- lanthanum copper selenide (LaCu$_3$Se$_3$) (R-3): hybrid DFT (HSE06) theoretical least direct gap 2.06 eV, theoretical band gap with spin-orbit coupling 1.76 eV
- Nb-Fe-Ga compound Nb$_3$Fe$_8$Ga (P3m1): DFT (r2SCAN) states at the Fermi level 0.76 per eV per atom
- Fe$_2$V$_3$P$_6$O$_{24}$Te (P1): r2SCAN+U volume 12.3 Å³/atom
- HgMn4S8 (P-1): hybrid DFT (HSE06) theoretical least direct gap 0.97 eV
- cesium potassium iridium oxide (CsK$_2$IrO$_2$) (Pnnm): r2SCAN+rVV10 shifted to the HSE06 gap theoretical onset above band gap 0.00 eV, onset of direct absorption at 10 per μm 3.32 eV, direct absorption at 589 nm 0.00 per μm, efficiency of an ideal solar cell 0.5 μm thick by direct absorption 8.4 %
- niobium chromium silicide (Nb$_4$Cr$_2$Si$_5$) (Ibam): DFT (r2SCAN) states at the Fermi level per eV per atom of its element (Nb 4d) 0.83, states at the Fermi level per eV per atom of its element (Cr 3d) 0.95, states at the Fermi level per eV per atom of its element (Si 3p) 0.11
- CaAsO$_2$Br (P2$_1$/m): DFT (r2SCAN) electron density of states mass 4.4 m_e, effective density of conduction states at 300 K 2.3e+20 per cm³, distance to the next conduction band 0.62 eV, hole mass 1.3 m_e, hole density of states mass 1.9 m_e, effective density of valence states at 300 K 6.7e+19 per cm³
- Ba4AgAuO (Cmcm): DFT (r2SCAN) mean Bader basin volume (Ba) 31.9 Å³, mean Bader basin volume (Ag) 49.9 Å³, mean Bader basin volume (Au) 49.8 Å³, mean Bader basin volume (O) 17.2 Å³
- Mg-V-Rh-Ir compound MgVRhIr (F-43m): DFT (r2SCAN) states at Fermi level with spin-orbit coupling 0.82 per eV per atom, cohesive energy with spin-orbit coupling 4.97 eV/atom
- gadolinium copper tungsten oxide (GdCuW$_2$O$_8$) (P-1): DFT (r2SCAN) electron mass (at 9° from the normal to the bc plane) 2.6 m_e, electron mass (at 5° from [01−1]) 5.5 m_e, electron mass (at 9° from [011]) 9.7 m_e
- MgAs$_2$Se$_4$ (C2/m): DFT (r2SCAN) elastic constant (C44) 30.3 GPa, elastic constant (C55) 22.6 GPa, elastic constant (C66) 16.3 GPa, elastic constant (C15) 6.0 GPa, elastic constant (C25) 3.1 GPa, elastic constant (C35) -2.4 GPa
- barium magnesium gallium germanide (Ba$_2$MgGa$_3$Ge$_4$) (P-4m2): DFT (r2SCAN) colour CIELAB (L*) 77, colour CIELAB (a*) -1, colour CIELAB (b*) -3, colour CIELAB (C*) 3
- Cu$_2$SF (Imma): DFT (r2SCAN) shear modulus 17.6 GPa, Young's modulus 47.4 GPa, Poisson ratio 0.35, density 5.33 g/cm³, hydrostatic bulk modulus 24.6 GPa, universal anisotropy index 6.8
- Mg2Zr3PdPt2Al (Amm2): DFT (r2SCAN) colour CIELAB (L*) 81, colour CIELAB (a*) 0.00, colour CIELAB (b*) 7, colour CIELAB (C*) 7
- La-Ni-Zn-Ga compound La$_2$NiZn$_3$Ga$_4$ (P-4m2): DFT (r2SCAN) unscreened plasma energy of free electrons 4.39 eV, least unscreened plasma energy over polarisations 3.82 eV, lowest plasmon 13.38 eV, plasmonic quality −ε1/ε2 at 633 nm 0.16, sunlight absorbed by an opaque piece 39 %, daylight through a 10 nm film 23 %
- CaRh$_2$GeSi (I4mm): DFT (r2SCAN) volume 17.2 Å³/atom
- PdP$_2$O$_6$ (C2/c): DFT (r2SCAN) mean Bader basin volume (Pd) 20.9 Å³, mean Bader basin volume (P) 2.9 Å³, mean Bader basin volume (O) 15.8 Å³
- AgIn(BF4)2 (P-3): DFT (r2SCAN) bulk over shear modulus 3.16, longitudinal sound speed 2.14 km/s, transverse sound speed 1.01 km/s, mean sound speed 1.14 km/s, Debye temperature 137 K, minimum lattice thermal conductivity 0.38 W/(m K)
- Co-Ni compound Co$_3$Ni (P-6m2): DFT (r2SCAN) nearest neighbours (Co–Co) 2.46 Å, nearest neighbours (Ni–Ni) 2.47 Å
- actinium tin bromide (Ac$_2$SnBr$_8$) (C2/m): hybrid DFT (HSE06) theoretical band gap 3.36 eV
- Sr-Pd-Ag compound SrPd$_3$Ag$_2$ (P6/mmm): DFT (r2SCAN) bulk modulus 100 GPa
- Au$_4$GeBi$_2$ (P2$_1$/m): DFT (r2SCAN) plasma frequency 3.98 eV, rms Fermi velocity 6.22 ×10⁵ m/s, resistivity times mean free path 20.7 ×10⁻¹⁶ Ω m², lowest plasma frequency 3.58 eV, highest plasma frequency 4.25 eV, resistivity times mean free path along best axis 18.8 ×10⁻¹⁶ Ω m²
- AgSeS$_2$O$_8$ (C2/m): r2SCAN+rVV10 hole mass (at 2° from [101]) 1.1 m_e, hole mass (along b) 7.2 m_e, hole mass (at 9° from [10−1]) 8.6 m_e
- Mg-Ag-Zn compound MgAg$_4$Zn$_5$ (P4/mmm): DFT (r2SCAN) elastic constant (C11) 100 GPa, elastic constant (C12) 93.0 GPa, elastic constant (C13) 84.7 GPa, elastic constant (C33) 102 GPa, elastic constant (C44) 62.5 GPa, elastic constant (C66) 66.2 GPa
- V-Cu-Zn compound VCu$_3$Zn$_2$ (P4/mmm): DFT (r2SCAN) states at the Fermi level 0.44 per eV per atom
- lanthanum protactinium nitride (LaPa$_3$N$_6$) (P2$_1$/m): DFT (r2SCAN) energy above hull 0.0 meV/atom, cohesive energy 7.06 eV/atom, density 9.99 g/cm³, formation energy with spin-orbit coupling -1.909 eV/atom
- yttrium titanium rhodium phosphide (Y$_2$TiRh$_4$P$_3$) (P-4m2): DFT (r2SCAN) permittivity at 633 nm (ε1) 12, permittivity at 633 nm (ε2) 15
- Rb$_2$Nb$_3$O$_5$Cl$_7$ (C2/c): DFT (r2SCAN) electrons per atom (filled shells, Rb 4p) 6.0, band centre from the valence band top (filled shells, Rb 4p) -8.39 eV, electrons per atom (filled shells, Nb 4d) 2.6, band centre from the valence band top (filled shells, Nb 4d) -3.26 eV, electrons per atom (filled shells, O 2p) 4.7, band centre from the valence band top (filled shells, O 2p) -2.52 eV
- La-Pt compound La$_2$Pt$_3$ (Fdd2): DFT (r2SCAN) resistivity times mean free path along worst axis 37.7 ×10⁻¹⁶ Ω m²
- LiWPt6 (P4/mmm): DFT (r2SCAN) plasma frequency 3.41 eV, rms Fermi velocity 3.53 ×10⁵ m/s, resistivity times mean free path 17.0 ×10⁻¹⁶ Ω m², lowest plasma frequency 2.77 eV, highest plasma frequency 3.69 eV, resistivity times mean free path along best axis 14.9 ×10⁻¹⁶ Ω m²
- Ni2Sn2Sb (P21/m): DFT (r2SCAN) colour CIELAB (L*) 83, colour CIELAB (a*) 2, colour CIELAB (b*) 4, colour CIELAB (C*) 5
- YScCr$_2$Si$_2$C (Cm): DFT (r2SCAN) nearest neighbours (Cr–C) 1.89 Å, nearest neighbours (Cr–Si) 2.41 Å, nearest neighbours (Si–Si) 2.42 Å, nearest neighbours (Sc–C) 2.46 Å, nearest neighbours (Y–C) 2.58 Å